Calculated properties

orthorhombic LaAuZn$_{2}$Ga [Imm2, No. 44] by r²SCAN -> heat of formation -0.57 eV per atom
AuAsOSe [P21] by HSE06 -> calculated band gap 2.55 eV
orthorhombic Pd$_{8}$Al$_{2}$Sb [Imm2, No. 44] by r²SCAN -> bandgap calculated with spin–orbit coupling (SOC) 0.00 eV
YbHf(PO4)2 [C2/m] by HSE06 -> calculated band gap 2.01 eV
trigonal Sr$_{3}$LaAl$_{8}$ [P3m1, No. 156] by r²SCAN -> shortest Al–Al distance 2.86 angstrom, minimum lanthanum–aluminum bond distance d$_{min}$ 3.36 angstrom, minimum strontium–aluminum bond distance d$_{min}$ 3.37 angstrom
tetragonal BaSrLa$_{2}$Ir [P4/mmm, No. 123], 193Ir nuclear gamma resonance (NGR) spectrum by r²SCAN -> iridium isomer shift referenced to metallic iridium 3.48 mm/s
SrLa2Co [R3m] by r²SCAN -> Sr 4d partial density of states at the Fermi level per eV per Sr atom 0.76, La 5d partial density of states at the Fermi level per eV per La atom 0.67, La 4f partial density of states at the Fermi level per eV per La atom 0.056, Co 3d partial density of states at the Fermi level per eV per Co atom 0.16
cubic ThFr₂I₆ [Fm3̄m, #225] by r2SCAN+rVV10 -> average Fr Bader charge 0.85 e, average Th Bader charge 2.23 e, average I Bader charge -0.66 e
orthorhombic Pd$_{7}$P [Aea2, No. 41] by r²SCAN -> heat of formation -0.23 eV per atom
orthorhombic BaLaPd$_{10}$ [Pmmm, No. 47] by r²SCAN -> ρ × λ (worst axis) 21.3 ×10⁻¹⁶ Ω m²
tetragonal Mg$_{2}$Ir$_{5}$B$_{2}$As [P4/mbm, No. 127] by r²SCAN -> minimum iridium–boron bond distance d$_{min}$ 2.16 angstrom, minimum iridium–arsenic bond distance d$_{min}$ 2.60 angstrom, minimum magnesium–boron bond distance d$_{min}$ 2.66 angstrom
orthorhombic LaIr$_{2}$Ge$_{4}$ [Pnma, No. 62] by r²SCAN -> atomic volume 18.0 Å³/atom
LaY4S6 [Cmcm] by r²SCAN -> atomic volume 22.8 Å³/atom
Mn3Rh4Si [I4/mmm] by r²SCAN -> unscreened Drude plasma frequency ħω_p 3.60 eV, minimum principal-axis bare plasma energy ħω_p,min 3.20 eV, lowest bulk plasmon energy 17.32 eV, solar absorptance of an opaque sample 45 %, daylight transmittance of a 10 nm film 25 %, hyperbolic window width 0.00 eV
CaIn3Sn2 [Cmmm], 119Sn Mössbauer spectrum by r²SCAN -> tin isomer shift referenced to SnO$_{2}$ or CaSnO$_{3}$ 2.69 mm/s, quadrupole splitting ΔE$_{Q}$ of Sn 0.17 mm/s, electric field gradient V$_{zz}$ at Sn -2.03 ×10²¹ V/m², asymmetry parameter η of the Sn EFG tensor 0.36
rhombohedral Te$_{2}$Se [R3m, No. 160] by r2SCAN+rVV10 -> density of states effective mass for electrons 0.58 m0, effective density of states in the conduction band at 300 K 1.1e+19 per cm³, energy separation to the next conduction band 0.51 eV, m$_{h}$ 0.41 m0, DOS effective mass m*$_{DOS}$ (holes) 2.3 m0, valence-band effective DOS at 300 K 8.7e+19 per cm³